First-principles data

[rMS-RPBEl] hexagonal ScRuSi, Ga substitutional on Si (GaSi) (9-fold site), 1 out of 9 (remark: doubtful: it includes the strain energy of another functional's geometry): energy of substitution = 0.4 eV
[r2SCAN] YPdAs (Pnma): atomic volume = 19 Å³ per atom
[rVV10] In2Ga2P3As (Amm2), Al substituting for In, 1 in 8 (remark: doubtful: it includes the strain energy of another functional's geometry): energy of substitution = -0.9 eV
[optB88-vdW] L12 Pd3Sn (Pm-3m), Mo substitutional on Sn (MoSn), 1 out of 8 (remark: doubtful: the moment doesn't fit the electron count, so bands are partly filled on this k-mesh): net spin magnetisation per cell = 1.486 μ_B, largest on-site spin moment = 0.850 μ_B